1. TbNi9In2 (P4/mbm): r²SCAN N_5d(E_F) of Tb in states/(eV·Tb atom) 0.31, N_3d(E_F) of Ni in states/(eV·Ni atom) 0.81, N_5s(E_F) of In in states/(eV·In atom) 0.060, N_5p(E_F) of In in states/(eV·In atom) 0.25
2. NbO2 (P21/c): r²SCAN N_4d(E_F) of Nb in states/(eV·Nb atom) 0.18, N_2p(E_F) of O in states/(eV·O atom) 0.015
3. Nb₂Zr (P6₃/mmc, #194): r²SCAN N_4d(E_F) of Zr in states/(eV·Zr atom) 1.34, N_4d(E_F) of Nb in states/(eV·Nb atom) 1.04
4. GaZn₂Y₃ (P4/mmm, #123): r²SCAN N_4d(E_F) of Y in states/(eV·Y atom) 1.19, N_3d(E_F) of Zn in states/(eV·Zn atom) 0.022, N_4s(E_F) of Ga in states/(eV·Ga atom) 0.040, N_4p(E_F) of Ga in states/(eV·Ga atom) 0.33